Relaxed structures from a DFT study of CoCp(CO)2 adsorbed on Si-terminated CoSi2(111) precovered with 6.1 I per nm²

They can include metastable forms and reference structures, such as a clean host or a free molecule. Learned potentials proposed many of the starting structures, and made any amorphous part.

A slab (C7Co49H5I9O2Si96), relaxed in rev-vdW-DF2 with the first 72 atoms held:
168
Lattice="13.1029 0 0 -6.5515 11.3475 0 0 0 32.5" pbc="T T F"
Si 4.368 0 6
Si 10.919 0 6
Si 1.092 1.891 6
Si 7.643 1.891 6
Si -2.184 3.783 6
Si 4.368 3.783 6
Si 1.092 5.674 6
Si 7.643 5.674 6
Si -2.184 7.565 6
Si 4.368 7.565 6
Si -5.46 9.456 6
Si 1.092 9.456 6
Co 2.184 0 6.772
Co 8.735 0 6.772
Co -1.092 1.891 6.772
Co 5.46 1.891 6.772
Co 2.184 3.783 6.772
Co 8.735 3.783 6.772
Co -1.092 5.674 6.772
Co 5.459 5.674 6.772
Co -4.368 7.565 6.772
Co 2.184 7.565 6.772
Co -1.092 9.456 6.772
Co 5.459 9.456 6.772
Si 0 0 7.544
Si 6.551 0 7.544
Si 3.276 1.891 7.544
Si 9.827 1.891 7.544
Si 0 3.783 7.544
Si 6.551 3.783 7.544
Si -3.276 5.674 7.544
Si 3.276 5.674 7.544
Si 0 7.565 7.544
Si 6.551 7.565 7.544
Si -3.276 9.456 7.544
Si 3.276 9.456 7.544
Si 2.184 0 9.088
Si 8.735 0 9.088
Si -1.092 1.891 9.088
Si 5.46 1.891 9.088
Si 2.184 3.783 9.088
Si 8.735 3.783 9.088
Si -1.092 5.674 9.088
Si 5.459 5.674 9.088
Si -4.368 7.565 9.088
Si 2.184 7.565 9.088
Si -1.092 9.456 9.088
Si 5.459 9.456 9.088
Co 0 0 9.861
Co 6.551 0 9.861
Co 3.276 1.891 9.861
Co 9.827 1.891 9.861
Co 0 3.783 9.861
Co 6.551 3.783 9.861
Co -3.276 5.674 9.861
Co 3.276 5.674 9.861
Co 0 7.565 9.861
Co 6.551 7.565 9.861
Co -3.276 9.456 9.861
Co 3.276 9.456 9.861
Si 4.368 0 10.633
Si 10.919 0 10.633
Si 1.092 1.891 10.633
Si 7.643 1.891 10.633
Si -2.184 3.783 10.633
Si 4.368 3.783 10.633
Si 1.092 5.674 10.633
Si 7.643 5.674 10.633
Si -2.184 7.565 10.633
Si 4.368 7.565 10.633
Si -5.46 9.456 10.633
Si 1.092 9.456 10.633
Si 3.2 1.894 12.165
Si 9.751 1.881 12.165
Si 0.051 3.783 12.18
Si 6.612 3.779 12.188
Si 3.196 5.663 12.166
Si 9.748 5.676 12.165
Si 0.06 7.561 12.188
Si 6.603 7.564 12.181
Si -3.355 9.444 12.166
Si 3.198 9.457 12.165
Si -6.49 11.344 12.189
Si 0.047 11.344 12.179
Co 4.344 3.779 12.877
Co 10.871 3.78 12.852
Co -2.21 7.561 12.878
Co 4.319 7.563 12.856
Co -2.236 11.345 12.855
Co 4.345 11.344 12.876
Co 1.107 1.901 13.206
Co 7.657 1.876 13.205
Co 1.107 5.664 13.22
Co 7.657 5.681 13.212
Co -5.444 9.444 13.219
Co 1.104 9.463 13.21
Si 5.402 1.88 13.488
Si 11.954 1.9 13.484
Si -1.149 5.664 13.484
Si 5.402 5.681 13.481
Si 5.405 9.446 13.487
Si -1.153 9.463 13.482
Si 2.264 0 13.837
Si 8.819 3.778 13.831
Si 2.269 7.564 13.837
Si 2.3 3.784 13.858
Si -4.252 7.562 13.863
Si 2.299 11.343 13.851
Si -1.93 3.786 15.102
Si 4.695 3.775 15.147
Si 4.623 7.55 15.107
Si -1.939 11.332 15.106
Si 4.69 11.343 15.145
Si -1.854 7.558 15.151
Si 1.556 1.893 15.475
Si 8.107 1.881 15.474
Si 1.574 5.676 15.491
Si 8.128 5.665 15.482
Si -4.977 9.449 15.49
Si 1.556 9.446 15.478
Co -0.681 1.916 15.679
Co 5.87 1.852 15.684
Co -0.664 5.647 15.671
Co 5.889 5.686 15.667
Co 5.882 9.426 15.68
Co -0.675 9.477 15.67
Co 2.587 0.014 16.238
Co 9.145 3.759 16.225
Co 2.598 7.578 16.241
Co 2.678 3.783 16.328
Co -3.868 7.556 16.333
Co 2.671 11.338 16.327
Si 0.256 3.78 16.545
Si 6.812 7.554 16.535
Si 0.254 11.337 16.547
Si 3.87 1.885 16.624
Si 10.423 1.891 16.626
Si 3.883 9.45 16.623
Si 0.26 0.002 16.66
Si 6.819 3.772 16.661
Si -2.658 5.657 16.666
Si 3.902 5.673 16.668
Si 0.263 7.565 16.672
Si -2.661 9.455 16.672
I 1.601 3.729 18.757
I 10.063 3.977 18.764
I 3.508 7.32 18.769
I 8.129 7.539 18.755
I -3.053 11.111 18.767
I 1.605 11.318 18.774
I 6.1 3.745 19.137
I -0.433 7.548 19.136
I 6.11 11.328 19.14
H 10.466 1.248 20.986
H 8.115 2.573 21.21
C 10.082 1.744 21.874
O 0.111 4.428 21.876
C 8.859 2.434 21.992
O -3.563 6.464 21.976
C -1.001 4.16 22.063
C 9.902 5.375 22.131
Co 10.454 3.756 22.387
C 10.771 1.859 23.139
C 8.784 2.973 23.332
H 11.754 1.447 23.356
H 7.965 3.573 23.72
C 9.945 2.577 24.053
H 10.178 2.815 25.086

A slab (C7Co49H5I9O2Si96), relaxed in rev-vdW-DF2 with the first 72 atoms held:
168
Lattice="13.1029 0 0 -6.5515 11.3475 0 0 0 32.5" pbc="T T F"
Si 4.368 0 6
Si 10.919 0 6
Si 1.092 1.891 6
Si 7.643 1.891 6
Si -2.184 3.783 6
Si 4.368 3.783 6
Si 1.092 5.674 6
Si 7.643 5.674 6
Si -2.184 7.565 6
Si 4.368 7.565 6
Si -5.46 9.456 6
Si 1.092 9.456 6
Co 2.184 0 6.772
Co 8.735 0 6.772
Co -1.092 1.891 6.772
Co 5.46 1.891 6.772
Co 2.184 3.783 6.772
Co 8.735 3.783 6.772
Co -1.092 5.674 6.772
Co 5.459 5.674 6.772
Co -4.368 7.565 6.772
Co 2.184 7.565 6.772
Co -1.092 9.456 6.772
Co 5.459 9.456 6.772
Si 0 0 7.544
Si 6.551 0 7.544
Si 3.276 1.891 7.544
Si 9.827 1.891 7.544
Si 0 3.783 7.544
Si 6.551 3.783 7.544
Si -3.276 5.674 7.544
Si 3.276 5.674 7.544
Si 0 7.565 7.544
Si 6.551 7.565 7.544
Si -3.276 9.456 7.544
Si 3.276 9.456 7.544
Si 2.184 0 9.088
Si 8.735 0 9.088
Si -1.092 1.891 9.088
Si 5.46 1.891 9.088
Si 2.184 3.783 9.088
Si 8.735 3.783 9.088
Si -1.092 5.674 9.088
Si 5.459 5.674 9.088
Si -4.368 7.565 9.088
Si 2.184 7.565 9.088
Si -1.092 9.456 9.088
Si 5.459 9.456 9.088
Co 0 0 9.861
Co 6.551 0 9.861
Co 3.276 1.891 9.861
Co 9.827 1.891 9.861
Co 0 3.783 9.861
Co 6.551 3.783 9.861
Co -3.276 5.674 9.861
Co 3.276 5.674 9.861
Co 0 7.565 9.861
Co 6.551 7.565 9.861
Co -3.276 9.456 9.861
Co 3.276 9.456 9.861
Si 4.368 0 10.633
Si 10.919 0 10.633
Si 1.092 1.891 10.633
Si 7.643 1.891 10.633
Si -2.184 3.783 10.633
Si 4.368 3.783 10.633
Si 1.092 5.674 10.633
Si 7.643 5.674 10.633
Si -2.184 7.565 10.633
Si 4.368 7.565 10.633
Si -5.46 9.456 10.633
Si 1.092 9.456 10.633
Si 6.6 0.001 12.179
Si 3.198 1.894 12.165
Si 9.749 1.879 12.166
Si 0.048 3.781 12.179
Si 6.613 3.779 12.189
Si 3.199 5.663 12.165
Si 9.75 5.675 12.165
Si 0.06 7.561 12.187
Si 6.603 7.566 12.181
Si -3.354 9.445 12.166
Si 3.199 9.458 12.165
Si -6.49 11.343 12.189
Co 4.317 -0.001 12.855
Co 4.344 3.779 12.877
Co 10.868 3.779 12.855
Co -2.208 7.56 12.877
Co 4.321 7.564 12.852
Co 4.344 11.341 12.878
Co 1.104 1.899 13.209
Co 7.659 1.878 13.217
Co 1.106 5.66 13.209
Co 7.657 5.682 13.208
Co -5.442 9.445 13.221
Co 1.103 9.465 13.203
Si 5.404 1.881 13.488
Si 11.951 1.898 13.481
Si -1.148 5.662 13.487
Si 5.402 5.682 13.482
Si 5.405 9.445 13.491
Si -1.151 9.465 13.478
Si 2.267 0 13.838
Si 8.818 3.781 13.837
Si 2.267 7.564 13.829
Si 2.299 3.782 13.856
Si -4.251 7.565 13.858
Si 2.3 11.346 13.858
Si -1.935 3.769 15.106
Si 4.693 3.777 15.147
Si -1.855 7.558 15.147
Si 4.622 7.555 15.102
Si -1.934 11.333 15.107
Si 4.694 11.34 15.149
Si 1.558 1.888 15.477
Si 8.122 1.887 15.489
Si 1.567 5.671 15.481
Si 8.111 5.672 15.475
Si -4.979 9.455 15.492
Si 1.562 9.452 15.471
Co -0.675 1.91 15.67
Co 5.88 1.855 15.681
Co -0.673 5.637 15.681
Co 5.877 5.691 15.673
Co 5.882 9.423 15.687
Co -0.671 9.473 15.665
Co 2.593 0.015 16.242
Co 9.141 3.796 16.239
Co 2.594 7.573 16.221
Co 2.676 3.782 16.327
Co -3.873 7.563 16.328
Co 2.679 11.343 16.33
Si 0.257 3.772 16.546
Si 6.808 7.554 16.543
Si 0.258 11.334 16.543
Si 3.877 1.888 16.623
Si -2.673 5.667 16.624
Si 3.876 9.442 16.632
Si 0.262 0.002 16.665
Si 10.442 1.891 16.67
Si 6.812 3.781 16.66
Si 3.884 5.682 16.661
Si 0.265 7.564 16.666
Si -2.655 9.456 16.669
I 10.048 3.552 18.768
I 1.602 3.747 18.762
I 3.488 7.39 18.767
I 8.169 7.493 18.766
I -3.048 11.092 18.77
I 1.596 11.269 18.758
I 12.655 0 19.14
I 6.091 3.69 19.132
I -0.434 7.516 19.131
H 5.968 6.196 20.877
H 5.983 8.902 21.038
C 5.773 6.797 21.762
C 5.781 8.204 21.848
O 2 9.65 21.992
O 1.867 5.431 22.067
C 2.75 8.778 22.13
C 2.67 6.258 22.177
Co 3.872 7.485 22.372
C 5.405 6.285 23.061
C 5.433 8.566 23.206
H 5.29 5.232 23.308
H 5.341 9.583 23.578
C 5.244 7.379 23.964
H 4.983 7.316 25.015

A slab (C7Co49H5I9O2Si96), relaxed in rev-vdW-DF2 with the first 72 atoms held:
168
Lattice="13.1029 0 0 -6.5515 11.3475 0 0 0 32.5" pbc="T T F"
Si 4.368 0 6
Si 10.919 0 6
Si 1.092 1.891 6
Si 7.643 1.891 6
Si -2.184 3.783 6
Si 4.368 3.783 6
Si 1.092 5.674 6
Si 7.643 5.674 6
Si -2.184 7.565 6
Si 4.368 7.565 6
Si -5.46 9.456 6
Si 1.092 9.456 6
Co 2.184 0 6.772
Co 8.735 0 6.772
Co -1.092 1.891 6.772
Co 5.46 1.891 6.772
Co 2.184 3.783 6.772
Co 8.735 3.783 6.772
Co -1.092 5.674 6.772
Co 5.459 5.674 6.772
Co -4.368 7.565 6.772
Co 2.184 7.565 6.772
Co -1.092 9.456 6.772
Co 5.459 9.456 6.772
Si 0 0 7.544
Si 6.551 0 7.544
Si 3.276 1.891 7.544
Si 9.827 1.891 7.544
Si 0 3.783 7.544
Si 6.551 3.783 7.544
Si -3.276 5.674 7.544
Si 3.276 5.674 7.544
Si 0 7.565 7.544
Si 6.551 7.565 7.544
Si -3.276 9.456 7.544
Si 3.276 9.456 7.544
Si 2.184 0 9.088
Si 8.735 0 9.088
Si -1.092 1.891 9.088
Si 5.46 1.891 9.088
Si 2.184 3.783 9.088
Si 8.735 3.783 9.088
Si -1.092 5.674 9.088
Si 5.459 5.674 9.088
Si -4.368 7.565 9.088
Si 2.184 7.565 9.088
Si -1.092 9.456 9.088
Si 5.459 9.456 9.088
Co 0 0 9.861
Co 6.551 0 9.861
Co 3.276 1.891 9.861
Co 9.827 1.891 9.861
Co 0 3.783 9.861
Co 6.551 3.783 9.861
Co -3.276 5.674 9.861
Co 3.276 5.674 9.861
Co 0 7.565 9.861
Co 6.551 7.565 9.861
Co -3.276 9.456 9.861
Co 3.276 9.456 9.861
Si 4.368 0 10.633
Si 10.919 0 10.633
Si 1.092 1.891 10.633
Si 7.643 1.891 10.633
Si -2.184 3.783 10.633
Si 4.368 3.783 10.633
Si 1.092 5.674 10.633
Si 7.643 5.674 10.633
Si -2.184 7.565 10.633
Si 4.368 7.565 10.633
Si -5.46 9.456 10.633
Si 1.092 9.456 10.633
Si -0.003 0.004 12.174
Si 6.554 0.008 12.165
Si 3.269 1.899 12.169
Si 9.841 1.891 12.167
Si 0.008 3.785 12.172
Si 6.546 3.797 12.168
Si 3.273 5.687 12.17
Si 9.82 5.657 12.164
Si 0.002 7.565 12.172
Si 6.55 7.57 12.171
Si -3.289 9.444 12.166
Si 3.284 9.462 12.167
Co 7.656 1.913 12.917
Co 4.361 3.793 12.949
Co -2.197 7.546 12.937
Co 1.103 9.465 12.94
Co -2.199 11.339 12.918
Co 10.916 0.001 12.982
Co 1.096 1.895 12.983
Co -2.178 3.778 12.976
Co 1.096 5.683 12.98
Co 7.642 5.676 12.975
Co 4.367 7.576 12.972
Co -5.462 9.461 12.982
Si 2.19 0 13.723
Si 8.718 0.017 13.705
Si -1.082 1.888 13.726
Si 5.464 1.88 13.66
Si 2.189 3.79 13.724
Si 8.737 3.785 13.714
Si -1.089 5.67 13.704
Si 5.451 5.68 13.71
Si 2.18 7.588 13.716
Si 8.728 7.561 13.716
Si -1.091 9.45 13.652
Si 5.458 9.464 13.723
Si 7.64 1.895 15.179
Si 4.403 3.718 15.214
Si 10.921 3.759 15.241
Si 7.634 5.637 15.244
Si 1.097 5.68 15.249
Si -2.197 7.541 15.192
Si 4.36 7.565 15.239
Si 1.069 9.517 15.225
Si -2.163 11.312 15.183
Si 1.128 1.867 15.256
Si -5.448 9.447 15.251
Si 4.306 11.345 15.253
Co 5.517 1.8 15.971
Co -1.104 9.429 15.957
Co 2.187 0.006 16.098
Co 8.59 0.075 16.123
Co 11.983 1.906 16.09
Co 2.207 3.767 16.091
Co 8.73 3.802 16.082
Co -1.104 5.69 16.063
Co 5.449 5.665 16.064
Co 2.167 7.617 16.066
Co 8.709 7.587 16.093
Co 5.407 9.495 16.079
Si 0.002 0.007 16.53
Si 0.016 3.785 16.539
Si -3.279 5.683 16.528
Si 3.271 5.675 16.508
Si -0.038 7.632 16.528
Si 6.528 7.573 16.53
Si 3.405 1.854 16.595
Si 9.791 1.865 16.574
Si 6.517 3.678 16.588
Si -3.202 9.445 16.571
Si 3.22 9.528 16.625
Si -0.162 11.237 16.964
C 1.808 10.951 17.97
O 2.732 10.031 18.26
I 5.887 5.139 18.638
I 12.268 1.221 18.692
I 9.055 3.149 18.697
I 2.604 3.166 18.703
I -0.693 5.119 18.688
I 2.653 6.889 18.67
I -3.865 7.051 18.684
I 5.85 8.879 18.677
I -3.905 10.854 18.68
H 0.542 8.225 19.316
Co 0.425 11.057 19.268
C 6.4 1.339 19.357
O 5.834 2.272 19.747
H -1.841 9.313 19.732
C 0.362 9.082 19.953
C -0.914 9.654 20.181
H 2.408 9.64 20.71
C 1.336 9.816 20.711
C -0.739 10.763 21.045
H 5.034 0.101 21.371
C 0.659 10.858 21.384
H 7.663 0.276 22.01

A slab (C7Co49H5I9O2Si96), relaxed in rev-vdW-DF2 with the first 72 atoms held:
168
Lattice="13.1029 0 0 -6.5515 11.3475 0 0 0 32.5" pbc="T T F"
Si 4.368 0 6
Si 10.919 0 6
Si 1.092 1.891 6
Si 7.643 1.891 6
Si -2.184 3.783 6
Si 4.368 3.783 6
Si 1.092 5.674 6
Si 7.643 5.674 6
Si -2.184 7.565 6
Si 4.368 7.565 6
Si -5.46 9.456 6
Si 1.092 9.456 6
Co 2.184 0 6.772
Co 8.735 0 6.772
Co -1.092 1.891 6.772
Co 5.46 1.891 6.772
Co 2.184 3.783 6.772
Co 8.735 3.783 6.772
Co -1.092 5.674 6.772
Co 5.459 5.674 6.772
Co -4.368 7.565 6.772
Co 2.184 7.565 6.772
Co -1.092 9.456 6.772
Co 5.459 9.456 6.772
Si 0 0 7.544
Si 6.551 0 7.544
Si 3.276 1.891 7.544
Si 9.827 1.891 7.544
Si 0 3.783 7.544
Si 6.551 3.783 7.544
Si -3.276 5.674 7.544
Si 3.276 5.674 7.544
Si 0 7.565 7.544
Si 6.551 7.565 7.544
Si -3.276 9.456 7.544
Si 3.276 9.456 7.544
Si 2.184 0 9.088
Si 8.735 0 9.088
Si -1.092 1.891 9.088
Si 5.46 1.891 9.088
Si 2.184 3.783 9.088
Si 8.735 3.783 9.088
Si -1.092 5.674 9.088
Si 5.459 5.674 9.088
Si -4.368 7.565 9.088
Si 2.184 7.565 9.088
Si -1.092 9.456 9.088
Si 5.459 9.456 9.088
Co 0 0 9.861
Co 6.551 0 9.861
Co 3.276 1.891 9.861
Co 9.827 1.891 9.861
Co 0 3.783 9.861
Co 6.551 3.783 9.861
Co -3.276 5.674 9.861
Co 3.276 5.674 9.861
Co 0 7.565 9.861
Co 6.551 7.565 9.861
Co -3.276 9.456 9.861
Co 3.276 9.456 9.861
Si 4.368 0 10.633
Si 10.919 0 10.633
Si 1.092 1.891 10.633
Si 7.643 1.891 10.633
Si -2.184 3.783 10.633
Si 4.368 3.783 10.633
Si 1.092 5.674 10.633
Si 7.643 5.674 10.633
Si -2.184 7.565 10.633
Si 4.368 7.565 10.633
Si -5.46 9.456 10.633
Si 1.092 9.456 10.633
Si 3.199 1.893 12.165
Si 9.748 1.879 12.166
Si 0.048 3.781 12.179
Si 6.613 3.779 12.189
Si 3.2 5.664 12.165
Si 9.752 5.677 12.164
Si 0.063 7.562 12.188
Si 6.601 7.566 12.181
Si -3.354 9.446 12.166
Si 3.196 9.459 12.166
Si -6.493 11.345 12.188
Si 0.053 11.345 12.181
Co 4.346 3.779 12.875
Co 10.868 3.78 12.854
Co -2.205 7.562 12.873
Co 4.319 7.563 12.857
Co -2.23 11.345 12.854
Co 4.341 11.344 12.879
Co 1.104 1.9 13.207
Co 7.66 1.877 13.218
Co 1.107 5.66 13.209
Co 7.657 5.683 13.199
Co -5.446 9.449 13.213
Co 1.108 9.461 13.221
Si 5.405 1.881 13.485
Si 11.951 1.899 13.482
Si -1.149 5.663 13.486
Si 5.403 5.683 13.485
Si 5.402 9.448 13.488
Si -1.148 9.464 13.48
Si 2.27 0.001 13.834
Si 8.816 3.782 13.834
Si 2.269 7.561 13.839
Si 2.3 3.78 13.852
Si -4.251 7.567 13.853
Si 2.301 11.344 13.866
Si -1.939 3.768 15.105
Si 4.693 3.777 15.143
Si -1.854 7.557 15.143
Si 4.621 7.572 15.109
Si -1.927 11.332 15.105
Si 4.697 11.344 15.152
Si 1.556 1.884 15.476
Si 8.127 1.885 15.49
Si 1.553 5.665 15.478
Si 8.108 5.674 15.467
Si 1.578 9.444 15.492
Si -4.977 9.461 15.484
Co -0.674 1.914 15.672
Co 5.883 1.86 15.677
Co -0.681 5.633 15.681
Co 5.871 5.7 15.681
Co 5.888 9.433 15.678
Co -0.661 9.468 15.665
Co 2.599 0.015 16.236
Co 9.137 3.798 16.234
Co 2.594 7.538 16.243
Co 2.673 3.772 16.324
Co -3.875 7.568 16.309
Co 2.684 11.339 16.339
Si 6.817 7.564 16.541
Si 0.26 11.337 16.53
Si 3.884 1.884 16.622
Si 0.254 3.773 16.555
Si -2.683 5.671 16.62
Si 3.874 5.667 16.62
Si 0.268 0.002 16.666
Si 10.442 1.894 16.676
Si 6.813 3.784 16.659
Si 0.259 7.552 16.67
Si 3.898 9.445 16.674
Si -2.651 9.455 16.664
I 10.047 3.549 18.759
I 1.617 3.777 18.772
I 8.181 7.502 18.755
I 3.486 7.784 18.779
I -3.045 11.1 18.759
I 1.572 11.336 18.759
I 12.684 0.032 19.145
I 6.095 3.743 19.136
I -0.458 7.508 19.131
H 5.792 6.384 20.797
H 5.944 9.054 21.222
C 6.027 6.881 21.735
O 9.892 5.295 21.894
C 6.105 8.271 21.96
O -3.158 9.477 22.026
C 9.118 6.137 22.08
C -3.952 8.644 22.157
Co 7.974 7.397 22.373
C 6.385 6.223 22.967
H 6.445 5.146 23.107
C 6.487 8.477 23.341
H 6.644 9.445 23.81
C 6.619 7.213 23.972
H 6.891 7.032 25.007

A slab (Co48I9Si96), relaxed in rev-vdW-DF2 with the first 72 atoms held:
153
Lattice="13.1029 0 0 -6.5515 11.3475 0 0 0 32.5" pbc="T T F"
Si 4.368 0 6
Si 10.919 0 6
Si 1.092 1.891 6
Si 7.643 1.891 6
Si -2.184 3.783 6
Si 4.368 3.783 6
Si 1.092 5.674 6
Si 7.643 5.674 6
Si -2.184 7.565 6
Si 4.368 7.565 6
Si -5.46 9.456 6
Si 1.092 9.456 6
Co 2.184 0 6.772
Co 8.735 0 6.772
Co -1.092 1.891 6.772
Co 5.46 1.891 6.772
Co 2.184 3.783 6.772
Co 8.735 3.783 6.772
Co -1.092 5.674 6.772
Co 5.459 5.674 6.772
Co -4.368 7.565 6.772
Co 2.184 7.565 6.772
Co -1.092 9.456 6.772
Co 5.459 9.456 6.772
Si 0 0 7.544
Si 6.551 0 7.544
Si 3.276 1.891 7.544
Si 9.827 1.891 7.544
Si 0 3.783 7.544
Si 6.551 3.783 7.544
Si -3.276 5.674 7.544
Si 3.276 5.674 7.544
Si 0 7.565 7.544
Si 6.551 7.565 7.544
Si -3.276 9.456 7.544
Si 3.276 9.456 7.544
Si 2.184 0 9.088
Si 8.735 0 9.088
Si -1.092 1.891 9.088
Si 5.46 1.891 9.088
Si 2.184 3.783 9.088
Si 8.735 3.783 9.088
Si -1.092 5.674 9.088
Si 5.459 5.674 9.088
Si -4.368 7.565 9.088
Si 2.184 7.565 9.088
Si -1.092 9.456 9.088
Si 5.459 9.456 9.088
Co 0 0 9.861
Co 6.551 0 9.861
Co 3.276 1.891 9.861
Co 9.827 1.891 9.861
Co 0 3.783 9.861
Co 6.551 3.783 9.861
Co -3.276 5.674 9.861
Co 3.276 5.674 9.861
Co 0 7.565 9.861
Co 6.551 7.565 9.861
Co -3.276 9.456 9.861
Co 3.276 9.456 9.861
Si 4.368 0 10.633
Si 10.919 0 10.633
Si 1.092 1.891 10.633
Si 7.643 1.891 10.633
Si -2.184 3.783 10.633
Si 4.368 3.783 10.633
Si 1.092 5.674 10.633
Si 7.643 5.674 10.633
Si -2.184 7.565 10.633
Si 4.368 7.565 10.633
Si -5.46 9.456 10.633
Si 1.092 9.456 10.633
Si 6.602 0 12.18
Si 3.198 1.893 12.165
Si 9.749 1.879 12.165
Si 0.05 3.782 12.18
Si 6.613 3.778 12.189
Si 3.198 5.663 12.165
Si 9.749 5.676 12.165
Si 0.061 7.561 12.188
Si 6.602 7.565 12.18
Si -3.354 9.445 12.165
Si 3.198 9.458 12.165
Si -6.49 11.344 12.189
Co 4.344 3.778 12.877
Co 10.869 3.78 12.854
Co -2.208 7.56 12.877
Co 4.318 7.563 12.854
Co -2.233 11.346 12.855
Co 4.344 11.343 12.877
Co 1.105 1.9 13.209
Co 7.66 1.879 13.218
Co 1.108 5.661 13.217
Co 7.656 5.682 13.207
Co -5.443 9.445 13.218
Co 1.104 9.465 13.207
Si 5.405 1.881 13.489
Si 11.952 1.899 13.479
Si -1.147 5.663 13.488
Si 5.401 5.682 13.479
Si 5.405 9.445 13.488
Si -1.151 9.464 13.478
Si 2.267 0 13.836
Si 8.818 3.782 13.836
Si 2.267 7.564 13.835
Si 8.852 -0.001 13.858
Si 2.301 3.782 13.858
Si -4.251 7.565 13.858
Si -1.933 3.769 15.105
Si 4.696 3.776 15.147
Si -1.855 7.558 15.146
Si 4.619 7.553 15.104
Si -1.933 11.335 15.106
Si 4.697 11.341 15.147
Si 1.56 1.888 15.477
Si 8.124 1.89 15.49
Si 1.571 5.672 15.488
Si 8.112 5.671 15.476
Si -4.979 9.456 15.49
Si 1.561 9.453 15.475
Co -0.672 1.91 15.667
Co 5.882 1.856 15.682
Co -0.671 5.638 15.681
Co 5.879 5.692 15.666
Co 5.882 9.421 15.681
Co -0.672 9.474 15.665
Co 2.594 0.015 16.238
Co 9.145 3.797 16.237
Co 2.592 7.577 16.234
Co 2.68 3.782 16.331
Co -3.872 7.564 16.328
Co 2.68 11.345 16.331
Si 0.258 3.771 16.543
Si 6.809 7.553 16.542
Si 0.258 11.335 16.541
Si 3.881 1.887 16.624
Si -2.672 5.668 16.623
Si 3.881 9.449 16.624
Si 0.263 0.001 16.666
Si 10.446 1.892 16.669
Si 6.814 3.784 16.666
Si 3.894 5.677 16.667
Si 0.263 7.565 16.664
Si -2.656 9.457 16.668
I 10.056 3.54 18.766
I 1.597 3.722 18.764
I 3.505 7.35 18.762
I 8.149 7.499 18.762
I -3.046 11.104 18.765
I 1.596 11.281 18.762
I 6.11 3.744 19.128
I -0.442 7.517 19.126
I 6.111 11.301 19.128
